Within DFT (r2SCAN), cubic In3S4 [P-43m] is found to have a density ρ of 4.03 g/cm3, an energy above the lowest-energy combination of other phases of 138 meV atom⁻¹, a cohesion energy of 3.33 eV/atom and a density of states at the Fermi level of 0.34 per eV per atom. orthorhombic Sr3GeO [Pnma] was studied in DFT (r2SCAN), where its density ρ equals 4.53 g/cm3, its energy above the lowest-energy combination of other phases equals -17 meV atom⁻¹ and its cohesion energy equals 4.02 eV/atom. Within r²SCAN+rVV10, sinoite (Si2ON2) is found to have a density ρ of 2.83 g/cm3, an energy above the lowest-energy combination of other phases of -17 meV atom⁻¹ and a cohesion energy of 6.29 eV/atom. Measurements on it find a density of 2.81 g/cm³ (orthorhombic, theoretical density). rhombohedral BaCuZn2 [R-3m] was studied in DFT (PBEsol), where its density ρ equals 6.09 g/cm3 and its density of states at the Fermi level equals 0.70 per eV per atom.